Simulation summary

glassy tin-germanium-selenium (12 at.% Sn, 16 at.% Ge and 72 at.% Se)
functional: r²SCAN
remark: a learned potential made the glass
ε_s: 9.38

glassy P-doped SiO2 (12 cation % P)
functional: r²SCAN
remark: a learned potential made the glass
ε_s: 4.11

a-Si0.63Al0.37OxNy (N/(N+O) = 0.45)
functional: r²SCAN
remark: a learned potential made the glass
ε_s: 7.30

amorphous As48Te52
functional: r²SCAN
remark: a learned potential made the glass
ε_s: 29.5

glassy Al21.1Y12.8Hf7.4O44.6N14.1
functional: r²SCAN
remark: a learned potential made the glass
ε_s: 14.7

glassy Si0.769N0.231:H (22 at.% H, density 2.321 g/cm³)
functional: r²SCAN
remark: a learned potential made the glass
ε_s: 11.9

glassy ITZO (Zn:In:Sn = 50:38:12)
functional: r²SCAN
remark: a learned potential made the glass
ε_s: 15.3

amorphous Ge44Ti32Ta14La10 oxide
functional: r²SCAN
remark: a learned potential made the glass
ε_s: 14.0